tetragonal cesium superoxide (space group I4/mmm)
functional: vdW-DF3-opt2
μ_spin(O): 0.32 Bohr magnetons

tetragonal KO2 (space group I4/mmm)
functional: r2SCAN0
μ_spin(O): 0.32 Bohr magnetons